Calculated properties

compound, space group, case, functional, remark, result, experimental value
Al3Ga2InP6, P31m, -, DFT-r2SCAN, -, average volume per atom 21 Å³/atom, -
TaAs, P63/mmc, -, revPBE, doubtful, ⟨v_F⟩ 3.920 10⁵ m/s, -
KLuSeTe, Pmm2, -, PET-OMat-S (machine-learned potential), without LO-TO splitting, highest Γ-point phonon frequency 174 1/cm, -
carbon (C), R-3, -, GFN1-xTB (tight binding), -, energy difference ΔE relative to the diamond-type (A4) structure 829.7 meV per atom, -
HfCoGe2Si2, R3m, "-3% biaxial strain in the (11-20) plane, other dimensions held", DFT-PBE, -, density of states within about 0.2 eV of the Fermi energy 0.264 states/eV per atom; average in-plane stress (tensile positive) -10.77 GPa, -
F4MgZn, P-421m, -1% biaxial strain in the (001) plane, SevenNet-0+D3(BJ) (machine-learned potential), -, average volume per atom 11 Å³/atom, -
hexagonal rubidium arsenide, -, -1% biaxial strain in the (0001) plane, MACE-MPA-0 (machine-learned potential), -, average volume per atom 43 Å³/atom, -
cobalt (Co), I4/mmm, -, DFT-PBE, -, density 8.864 g cm⁻³; mean NN distance 2.433 Å; a-axis lattice constant 2.885 Å; lattice constant c 2.653 Å; mean bond length between the Co site and its 14 nearest neighbours 2.594 Å, "Co (bct (tetragonally distorted bcc), I4/mmm): a = 2.87, c = 2.792 Å (pseudomorphic strained film on Fe(001), up to 15 A thick, quantitative LEED); Co (α, hexagonal, P63/mmc): density 8.9 g/cm³"
AlIn2P3, P3m1, -, DFT-PBEsol, -, arithmetic mean of the Voigt and Reuss shear moduli 35.81 GPa; VRH Young's modulus 92.20 GPa; second-order elastic constant C11 126.7 GPa; second-order elastic constant C12 48.33 GPa; second-order elastic constant C13 40.67 GPa, -
GaInTe2, -, nanosheet, DFT-PBE, -, ionization potential 5.3 eV, -
Al2BaO6Zr, R32, at 4.5 GPa, DFT-PBE, -, electron band mass 1.74 mₑ, -
CaCu2Sb2Sr, P-3m1, -, DFT-PBE, -, formation energy per atom -0.7 eV/atom, -
CdHgS2, P3m1, -, DFT-PBE, -, formation energy per atom -0.4 eV/atom, -
Cu2SSe, P3m1, -, WC, -, density of states within about 0.4 eV of the Fermi energy 0.317 states/eV per atom, -
MoRh, P4/mmm, -, DFT-PBEsol, -, polycrystalline transverse sound velocity 3.720 km s⁻¹; Debye temperature from elastic constants 508.5 K, -
HfO6PbSr2, P4/mmm, -, SevenNet-l3i5 (machine-learned potential), -, second-order elastic constant C44 56.04 GPa; Poisson's ratio (Voigt–Reuss–Hill average) 0.267; polycrystalline longitudinal sound velocity 5.599 km s⁻¹; polycrystalline transverse sound velocity 3.158 km s⁻¹; Debye temperature from elastic constants 424.9 K, -